Simulation summary

When gaseous Rh(EtCp)(CO)2 (name: dicarbonyl(ethylcyclopentadienyl)rhodium) is calculated with ωB97M-V without VV10//ωB97X-D3(BJ), the permanent dipole moment is 2.68 D. We ran PBE0-D3(BJ) on gaseous Si(vinyl)F3 and found that its dipole moment μ is 2.63 D, its highest occupied molecular orbital eigenvalue, ε_HOMO is -8.91 eV, its theoretical HOMO-LUMO separation is 7.67 eV, its zero point energy is 137.4 kJ/mol, its standard absolute molar entropy, 298 K is 342 J/(mol K) and its harmonic wavenumber of the most intense infrared absorption is 968 cm⁻¹. When gaseous MoCl3Br2 (name: dibromotrichloromolybdenum) is calculated with ωB97M-V without VV10//ωB97X-D3(BJ), the permanent dipole moment is 1.15 D. When a pair of neutral Mo and La atoms in vacuum (lowest electronic state found, positive if the La end is positive) is calculated with scalar-relativistic r²SCAN, the electric dipole moment at an internuclear distance of 0.35 Å is -4.30 D, the electric dipole moment at an internuclear distance of 0.4 Å is -3.83 D, the electric dipole moment at an internuclear distance of 0.45 Å is -3.43 D, the electric dipole moment at an internuclear distance of 0.5 Å is -2.22 D, the electric dipole moment at an internuclear distance of 0.6 Å is -1.36 D and the electric dipole moment at an internuclear distance of 0.7 Å is -0.92 D. When gaseous triplet RuH(OC6H5)(tmm)(CO)2 (tmm: trimethylenemethane) is calculated with ωB97X-V (remark: a species has a lower, rearranged form; a species is a high-lying triplet, not what would really form), the total dipole moment is 3.37 D. When gaseous MoO(acac)2(NH2)(OH) (acac: acetylacetonate) is calculated with ωB97X-D3(BJ), the total dipole moment is 5.67 D. We ran ωB97X-D3(BJ) on gaseous RhH(SiH3)Cl(PF3) and found that its total dipole moment is 3.01 D. When a pair of neutral Zn and Bi atoms in vacuum (lowest electronic state found, positive if the Bi end is positive) is calculated with scalar-relativistic r²SCAN, the electric dipole moment at an internuclear distance of 2.4 Å is 0.58 D, the electric dipole moment at an internuclear distance of 2.6 Å is 0.34 D and the electric dipole moment at an internuclear distance of 2.8 Å is 0.14 D. We ran scalar-relativistic r²SCAN on a pair of neutral C and K atoms in vacuum (lowest electronic state found, positive if the K end is positive) and found that its electric dipole moment at an internuclear distance of 0.8 Å is 1.70 D, its electric dipole moment at an internuclear distance of 0.9 Å is 2.73 D, its electric dipole moment at an internuclear distance of 1 Å is 3.72 D, its electric dipole moment at an internuclear distance of 1.1 Å is 4.53 D, its electric dipole moment at an internuclear distance of 1.2 Å is 5.11 D and its electric dipole moment at an internuclear distance of 1.3 Å is 5.47 D. We ran scalar-relativistic r²SCAN on a pair of neutral Li and Br atoms in vacuum (lowest electronic state found, positive if the Br end is positive) and found that its electric dipole moment at an internuclear distance of 1.4 Å is -4.54 D, its electric dipole moment at an internuclear distance of 1.5 Å is -4.78 D, its electric dipole moment at an internuclear distance of 1.6 Å is -5.07 D and its electric dipole moment at an internuclear distance of 1.8 Å is -5.72 D. When a pair of neutral Na and Y atoms in vacuum (lowest electronic state found, positive if the Y end is positive) is calculated with scalar-relativistic r²SCAN, the electric dipole moment at an internuclear distance of 1.8 Å is -0.33 D, the electric dipole moment at an internuclear distance of 2 Å is -0.82 D, the electric dipole moment at an internuclear distance of 2.2 Å is -1.25 D, the electric dipole moment at an internuclear distance of 2.4 Å is -1.59 D, the electric dipole moment at an internuclear distance of 2.6 Å is -1.92 D and the electric dipole moment at an internuclear distance of 2.8 Å is -2.24 D. We ran PBE0-D3(BJ) on gaseous [ZnMe(OtBu)]2 and found that its dipole moment μ is 0.00 D, its highest occupied molecular orbital eigenvalue, ε_HOMO is -7.01 eV, its theoretical HOMO-LUMO separation is 6.57 eV, its zero point energy is 847.8 kJ/mol, its standard absolute molar entropy, 298 K is 654 J/(mol K) and its harmonic wavenumber of the most intense infrared absorption is 980 cm⁻¹. We ran rev-vdW-DF2 on gaseous Ga(C7H13N)Cl2H (C7H13N has SMILES C1CN2CCC1CC2) (from the crystal with space group Pbcm, 4 formula units per primitive cell) and found that its permanent dipole moment is 7.60 D, its lowest harmonic wavenumber is 46 cm⁻¹, its average Ga–Cl bond length is 2.194 Å and its average Ga–N bond length is 2.085 Å. We ran scalar-relativistic r²SCAN on an isolated pair of neutral Fe and Br atoms (lowest electronic state found, positive if the Br end is positive) and found that its electric dipole moment at an internuclear distance of 0.25 Å is -0.46 D, its electric dipole moment at an internuclear distance of 0.3 Å is 0.95 D, its electric dipole moment at an internuclear distance of 0.35 Å is 0.30 D, its electric dipole moment at an internuclear distance of 0.4 Å is 2.66 D, its electric dipole moment at an internuclear distance of 0.45 Å is 2.73 D and its electric dipole moment at an internuclear distance of 0.5 Å is 3.10 D. When a pair of neutral Nb and Cs atoms in vacuum (lowest electronic state found, positive if the Cs end is positive) is calculated with scalar-relativistic r²SCAN, the electric dipole moment at an internuclear distance of 0.35 Å is -3.95 D, the electric dipole moment at an internuclear distance of 0.4 Å is -4.63 D, the electric dipole moment at an internuclear distance of 0.45 Å is -3.39 D, the electric dipole moment at an internuclear distance of 0.5 Å is -2.77 D, the electric dipole moment at an internuclear distance of 0.6 Å is -2.36 D and the electric dipole moment at an internuclear distance of 0.7 Å is -0.36 D. We ran scalar-relativistic r²SCAN on a pair of neutral Mg and Mn atoms in vacuum (lowest electronic state found, positive if the Mn end is positive) and found that its electric dipole moment at an internuclear distance of 2.8 Å is -0.62 D and its electric dipole moment at an internuclear distance of 3 Å is -0.35 D. We ran ωB97M-V without VV10//ωB97X-D3(BJ) on gaseous TiCl(OH) (name: chloro(hydroxo)titanium) and found that its permanent dipole moment is 3.08 D. We ran scalar-relativistic r²SCAN on a pair of neutral P and Ca atoms in vacuum (lowest electronic state found, positive if the Ca end is positive) and found that its electric dipole moment at an internuclear distance of 0.45 Å is 3.59 D, its electric dipole moment at an internuclear distance of 0.5 Å is 3.64 D, its electric dipole moment at an internuclear distance of 0.6 Å is 3.99 D, its electric dipole moment at an internuclear distance of 0.7 Å is 3.73 D, its electric dipole moment at an internuclear distance of 0.8 Å is 2.23 D and its electric dipole moment at an internuclear distance of 0.9 Å is 2.87 D. We ran scalar-relativistic r²SCAN on an isolated pair of neutral Sn and Ta atoms (lowest electronic state found, positive if the Ta end is positive) and found that its electric dipole moment at an internuclear distance of 0.9 Å is 4.23 D, its electric dipole moment at an internuclear distance of 1 Å is 5.82 D, its electric dipole moment at an internuclear distance of 1.1 Å is 5.69 D, its electric dipole moment at an internuclear distance of 1.2 Å is 3.34 D, its electric dipole moment at an internuclear distance of 1.3 Å is 3.18 D and its electric dipole moment at an internuclear distance of 1.4 Å is 2.91 D. We ran ωB97M-V without VV10//ωB97X-D3(BJ) on gaseous ZnMe2(NCMe) (name: (acetonitrile)dimethylzinc) and found that its permanent dipole moment is 6.15 D. When gaseous BrNO (name: nitrosyl bromide) is calculated with ωB97M-V without VV10//ωB97X-D3(BJ), the permanent dipole moment is 1.89 D. When gaseous BH2(SMe) (name: (methanethiolato)borane) is calculated with ωB97M-V without VV10//ωB97X-D3(BJ), the permanent dipole moment is 1.67 D. We ran ωB97M-V without VV10//ωB97X-D3(BJ) on gaseous GeOBr (name: bromooxogermanium) and found that its permanent dipole moment is 2.72 D. We ran scalar-relativistic r²SCAN on a pair of neutral Cr and Hf atoms in vacuum (lowest electronic state found, positive if the Hf end is positive) and found that its electric dipole moment at an internuclear distance of 1.3 Å is -0.02 D, its electric dipole moment at an internuclear distance of 1.4 Å is 0.26 D, its electric dipole moment at an internuclear distance of 1.5 Å is -0.59 D, its electric dipole moment at an internuclear distance of 1.6 Å is -0.54 D, its electric dipole moment at an internuclear distance of 1.8 Å is -0.86 D and its electric dipole moment at an internuclear distance of 2 Å is 0.83 D.